Simulation summary

With HISS, we obtain for an O vacancy in the near-interface region of SiO2 on strained Si0.5Ge0.5(001) (matched to Si) (2.7 Å into the amorphous SiO2 from interface 1, at a site bonded to 2 Si) (remark: one site in one model; one charge is only metastable; not converged with the cell's size; the same calculation in HSE06 missed its lab check) a (+2/+1) charge transition level above the VBM of Si0.5Ge0.5 of -0.76 eV and a (+2/0) charge transition level above the VBM of Si0.5Ge0.5 of -1.98 eV.

With HSE06, we obtain for Si• with Ge, O and Si back bonds near the interface of HfO2/SiO2 on Si0.5Ge0.5(001) coherently strained to Si (0.4 Å into the Si0.5Ge0.5 from interface 4, the lower (001) face of Si0.5Ge0.5 against SiO2) (remark: one site in one model; one charge is only metastable; this method failed its lab check on Si and SiC) a (+1/0) charge transition level above the VBM of Si0.5Ge0.5 of -0.17 eV, a (+1/0) charge transition level below the CBM of Si0.5Ge0.5 of 0.90 eV, a trap energy ET − EV for the +1/0 transition, with respect to the a-HfO2 valence band of 3.57 eV, a (+1/0) charge transition level below the CBM of amorphous HfO2 of 1.99 eV, a trap energy ET − EV for the +1/0 transition, with respect to the a-SiO2 valence band of 4.12 eV and a (+1/0) charge transition level below the CBM of amorphous SiO2 of 3.35 eV.

With r2SCAN, we obtain for interstitial H near the Si0.5Ge0.5/Si(001) interface, with the Si0.5Ge0.5 pseudomorphic (0.0 Å into the Si from interface 1, bonded to 1 Ge + 1 Si at charge +1, bonded to 1 Si at charge -1) (remark: one site in one model; one charge is only metastable; the same calculation in HSE06 missed its lab check) a (0/-1) charge transition level above the VBM of Si0.5Ge0.5 of -0.14 eV.